crystal	case	theory	remark	result
tetragonal BaTiO3(001) film (space group P4mm) between two short-circuited RuO2-terminated SrRuO3(001) electrodes	film: 13 cation layers, termination: BaO, electrodes: SrRuO3 (cubic perovskite) strained to the film, model: abrupt single-domain	PBEsol with a finer k-mesh on r²SCAN+rVV10 geometries	the same calculation in HSE06 missed its lab check; sensitive to spin; a band edge may be pinned at the Fermi level	electron SBH at the interface on the tail side of the polarization vector 0.70 eV; electron Schottky barrier height with polarization pointing toward the interface 0.20 eV; hole barrier height for polarization directed away from the interface 1.10 eV; depth of the valence-band maximum below the electrode Fermi level (P toward the interface) 1.59 eV
amorphous Al2O3 with 7.2 OH per nm²	Hf atom (bonded to 4 I, and to 3 O of the surface) of intact adsorbed HfI4, coverage 0.90 per nm²	r²SCAN ΔSCF on r²SCAN+rVV10 geometries	not checked against measurements; one small patch, and a learned potential made the glass; the surface is metastable, as it has a lower form; a bond of the surface opens; less sure for a transition metal in a compound	ΔEB(Hf 4f7/2) relative to Hf bound to 4 I in HfI4(g) -1.49 eV; Hf 4f7/2 BE shift, initial-state part (reference: Hf bonded to 4 I in gas-phase HfI4) -0.81 eV; screening contribution to the Hf 4f7/2 binding energy shift with respect to Hf bound to 4 I atoms in gaseous HfI4 -0.68 eV